r²SCAN run on monoclinic W4Al17 [#15] finished: states at the Fermi level = 0.23 per eV per atom